DFT results

With MACE-MPA-0 (machine-learned potential), we obtain for the lead germanide PbGe2 [Imm2] an incompressibility of 42 GPa.